| formula | system | method | remark | result |
|---|---|---|---|---|
| low-cristobalite SiO2(101) with surface fluorine at an areal density of 4.9 nm⁻² | Si atom (bonded to 2 N and 2 C) of intact adsorbed SiMe2(NMe2)2, coverage 0.61 per nm² | PBEsol ΔSCF on r2SCAN+rVV10 geometries | its lab check passed, but had no case like this | BE(Si 2p3/2) relative to E_vac of the surface prior to adsorption (single-line experimental calibration) 107.24 eV; XPS chemical shift of Si 2p3/2 from the substrate component -2.26 eV |
| clean C54-TiSi2(001) | surface Si atom (bonded to 2 Si and 4 Ti, and to Si of the adsorbate; 0.1 Å below the adsorbate-free surface's top heavy atom; one of 2 alike) beside reacted SiBr4 (split into Br2Si (on Si and Ti) and 2 × Br (on Ti)), coverage 0.64 per nm² | PBEsol ΔSCF on r2SCAN+rVV10 geometries | its lab check passed, but had no case like this; the thin slab distorts; the surface is metastable, as it has a lower form; other products may be lower | Si 2p3/2 BE (vs. E_F, one-point calibration to experiment) 99.27 eV; XPS chemical shift of Si 2p3/2 from the substrate component 0.12 eV |
| clean β-Si3N4(0001) slab | Si atom (in Cl4Si2; bonded to 3 Cl and Si, and to N of the surface) of reacted Si2Cl6 (split into Cl4Si2 (on N and Si) and 2 × Cl (on Si)), coverage 0.67 per nm² | PBEsol ΔSCF on r2SCAN+rVV10 geometries | its lab check passed, but had no case like this; the surface is metastable, as it has a lower form; other products may be lower | BE(Si 2p3/2) relative to E_vac of the surface prior to adsorption (single-line experimental calibration) 108.33 eV; XPS chemical shift of Si 2p3/2 from the substrate component 1.60 eV |
| clean Si(111) 2×2, adatom/rest-atom reconstructed | surface Si atom (bonded to 2 Si, and to C of the adsorbate; 0.3 Å above the adsorbate-free surface's top heavy atom) beside intact adsorbed pyridine, coverage 0.65 per nm² | PBEsol ΔSCF on r2SCAN+rVV10 geometries | the real surface's full reconstruction is left out | BE(Si 2p3/2) relative to E_vac of the surface prior to adsorption (single-line experimental calibration) 104.50 eV; XPS chemical shift of Si 2p3/2 from the substrate component 0.28 eV |
| pristine AlN(10-10) | Si atom (in H7NSi3; bonded to 2 H and N, and to N of the surface; one of 2 alike) of reacted trisilylamine (split into H7NSi3 (on N) and 2 × H (on Al)), coverage 1.08 per nm² | HSE06 ΔSCF on r2SCAN+rVV10 geometries | its lab check passed, but had no case like this; other products may be lower | BE(Si 2p3/2) relative to E_vac of the surface prior to adsorption (single-line experimental calibration) 106.61 eV |
| buckled-dimer Si0.5Ge0.5(100)p(2×2) surface without adsorbates | surface Si atom (bonded to Si and Ge, and to O of the adsorbate; 0.7 Å below the adsorbate-free surface's top heavy atom) beside adsorbed atomic O, coverage 0.82 per nm² | HSE06 ΔSCF on r2SCAN+rVV10 geometries | one random arrangement of the alloy; a bond of the surface opens; less sure, as electrons probably drifted into a level that the hole pulls down | BE(Si 2p3/2) relative to E_vac of the surface prior to adsorption (single-line experimental calibration) 105.45 eV; XPS chemical shift of Si 2p3/2 from the substrate component 1.22 eV |
| adsorbate-free (111) surface of CoSi2 with Si/Co/Si as its top three atomic layers | surface Si atom (bonded to 3 Co and 2 Si, and to I and Hf of the adsorbate; level with the adsorbate-free surface's top heavy atom; one of 2 alike) beside reacted HfI4 (split into HfI3 (on Co and Si) and I (on Co and Si)), coverage 0.91 per nm² | RPBE ΔSCF on r2SCAN+rVV10 geometries | its lab check passed, but had no case like this; other products may be lower | Si 2p3/2 BE (vs. E_F, one-point calibration to experiment) 99.34 eV; XPS chemical shift of Si 2p3/2 from the substrate component -0.16 eV |
| clean NiSi(010) surface (indexed in Pnma with b as the shortest axis) | surface Si atom (bonded to 4 Ni and Si, and to Zr of the adsorbate; 0.2 Å above the adsorbate-free surface's top heavy atom) beside intact adsorbed Zr(NEtMe)4, coverage 0.44 per nm² | PBEsol ΔSCF on r2SCAN+rVV10 geometries | its lab check passed, but had no case like this; the thin slab distorts; the surface is metastable, as it has a lower form; partly dissociated, with a bond stretched by over 18% | Si 2p3/2 BE (vs. E_F, one-point calibration to experiment) 98.95 eV; XPS chemical shift of Si 2p3/2 from the substrate component -0.81 eV |
| adsorbate-free W(110) | Si atom (in SiH; bonded to H, and to 3 W of the surface) of the adsorbed product of the step SiH3(NiPr2) → SiH3* + NiPr2*, coverage 0.88 per nm² | RPBE ΔSCF on r2SCAN+rVV10 geometries | its lab check passed, but had no case like this; the product may have lower forms | Si 2p3/2 BE (vs. E_F, one-point calibration to experiment) 99.77 eV |
| pristine Cu2O(111) | Si atom (in C6H16NSi; bonded to 2 H and N, and to O and Cu of the surface) of reacted SiH3(NiPr2) (split into C6H16NSi (on Cu and O) and H (on Cu)), coverage 0.81 per nm² | r2SCAN ΔSCF on r2SCAN+rVV10 geometries | its lab check passed, but had no case like this; another termination may be more stable; the surface is metastable, as it has a lower form; includes a rearrangement of the slab; other products may be lower | BE(Si 2p3/2) relative to E_vac of the surface prior to adsorption (single-line experimental calibration) 106.76 eV |
| Ir(111)-(2×2)-O (θ = 1/4, fcc sites) | Si atom (bonded to 2 H and 2 N) of intact adsorbed SiH2(NMe2)2, coverage 0.98 per nm² | RPBE ΔSCF on r2SCAN+rVV10 geometries | its lab check passed, but had no case like this; at best metastable, as a reacted form is lower | Si 2p3/2 BE (vs. E_F, one-point calibration to experiment) 100.91 eV |
| hydroxylated (0001) surface of wurtzite ZnO with 5.6 bridging OH groups per nm² | Si atom (in C3H9Si; bonded to 3 C, and to O of the surface) of reacted SiHMe3 (split into C3H9Si (on O) and H (on Zn)), coverage 0.92 per nm² | HSE06 ΔSCF on r2SCAN+rVV10 geometries | its lab check passed, but had no case like this; the slab has an unscreened polarization field; the slab's own field lowers the top's lines by roughly 0.2 eV against the substrate's; other products may be lower | BE(Si 2p3/2) relative to E_vac of the surface prior to adsorption (single-line experimental calibration) 103.42 eV |
| clean β-Ga2O3(010) slab | Si atom (in SiH2; bonded to 2 H, and to 2 O of the surface) of reacted SiH2I2 (split into SiH2 (on O) and 2 × I (on Ga)), coverage 0.73 per nm² | PBEsol ΔSCF on r2SCAN+rVV10 geometries | its lab check passed, but had no case like this; the surface is metastable, as it has a lower form; other products may be lower | BE(Si 2p3/2) relative to E_vac of the surface prior to adsorption (single-line experimental calibration) 107.80 eV |
| bare Rh(111) | Si atom (bonded to 2 C and 2 Cl) of intact adsorbed SiMe2Cl2, coverage 1.01 per nm² | RPBE ΔSCF on r2SCAN+rVV10 geometries | its lab check passed, but had no case like this; at best metastable, as a reacted form is lower | Si 2p3/2 BE (vs. E_F, one-point calibration to experiment) 102.09 eV |
| adsorbate-free Pt(111) | Si atom (in C3H9Si; bonded to 3 C, and to Pt of the surface) of reacted SiHMe3 (split into C3H9Si (on Pt) and H (on Pt)), coverage 0.94 per nm² | r2SCAN ΔSCF on r2SCAN+rVV10 geometries | its lab check passed, but had no case like this; other products may be lower | Si 2p3/2 BE (vs. E_F, one-point calibration to experiment) 99.12 eV |
| hydroxylated (-111) surface of monoclinic HfO2 with 2.3 terminal and 2.3 bridging OH groups per nm² | Si atom (in Br3Si; bonded to 3 Br, and to 2 O of the surface) of reacted SiBr4 (split into Br3Si (on Hf and O) and Br (on Hf)), coverage 0.76 per nm² | r2SCAN ΔSCF on r2SCAN+rVV10 geometries | its lab check passed, but had no case like this; other products may be lower | BE(Si 2p3/2) relative to E_vac of the surface prior to adsorption (single-line experimental calibration) 108.14 eV |
| adsorbate-free Ru(0001) | Si atom (in Cl3Si; bonded to 3 Cl, and to Ru of the surface) of the adsorbed product of the step SiCl4 → SiCl3* + Cl*, coverage 0.99 per nm² | r2SCAN ΔSCF on r2SCAN+rVV10 geometries | its lab check passed, but had no case like this; the product may have lower forms | Si 2p3/2 BE (vs. E_F, one-point calibration to experiment) 101.38 eV |
| amorphous Si2N2O surface bearing 1.7 NH2, 3.4 OH and 3.4 NH nm⁻² | surface Si atom (bonded to O and 2 N, and to C of the adsorbate; 2.0 Å below the adsorbate-free surface's top heavy atom) beside reacted CF2 (inserted into a surface Si-N bond), coverage 0.85 per nm² | HSE06 ΔSCF on r2SCAN+rVV10 geometries | its lab check passed, but had no case like this; one small patch, and a learned potential made the glass; the surface is metastable, as it has a lower form; other products may be lower | BE(Si 2p3/2) relative to E_vac of the surface prior to adsorption (single-line experimental calibration) 106.72 eV; XPS chemical shift of Si 2p3/2 from the substrate component 0.02 eV |
| bare Cu(100) | Si atom (bonded to N and 3 C) of intact adsorbed SiMe3(NMe2), coverage 0.99 per nm² | RPBE ΔSCF on r2SCAN+rVV10 geometries | its lab check passed, but had no case like this; the hole is probably overscreened in this small cell | Si 2p3/2 BE (vs. E_F, one-point calibration to experiment) 101.22 eV |
| pristine (-111) facet of m-ZrO2 | Si atom (bonded to 2 H and I, and to O of the surface) of intact adsorbed SiH2I2, coverage 0.75 per nm² | HSE06 ΔSCF on r2SCAN+rVV10 geometries | its lab check passed, but had no case like this; partly dissociated, with a bond stretched by over 18%; at best metastable, as a reacted form is lower | BE(Si 2p3/2) relative to E_vac of the surface prior to adsorption (single-line experimental calibration) 106.86 eV |
| clean hexagonal La2O3(0001) | Si atom (bonded to N and 3 C) of intact adsorbed SiMe3(NMe2), coverage 0.83 per nm² | HSE06 ΔSCF on r2SCAN+rVV10 geometries | its lab check passed, but had no case like this; a little less sure, as it converged slowly | BE(Si 2p3/2) relative to E_vac of the surface prior to adsorption (single-line experimental calibration) 105.62 eV |
| OH/H-terminated Ge(100)-(2×1) (one of each per dimer, all OH on the same side of the dimer row) | Si atom (in Cl3Si; bonded to 3 Cl, and to O of the surface) of the adsorbed product of the step O-H* + SiCl4 → O-SiCl3* + HCl, coverage 0.78 per nm² | PBEsol ΔSCF on r2SCAN+rVV10 geometries | its lab check passed, but had no case like this; the product may have lower forms | BE(Si 2p3/2) relative to E_vac of the surface prior to adsorption (single-line experimental calibration) 107.87 eV |